Simulation summary

Task: estimate the HSE06 result for the (001) surface of BiInO3 (space group Pnma) (11.2 Å film).
Answer: nearest-neighbor distance averaged over all atoms 2.094 Å, slab thickness between the outermost nuclei 10.43 Å and minimum interatomic distance 2.043 Å